DFT results

| Compound | Symmetry | Theory | Volume [Å³/atom] |
|---|---|---|---|
| ordered Ta0.5Nb0.5VGe0.5Si0.5 | #6 | DFT-PBEsol | 14.6 |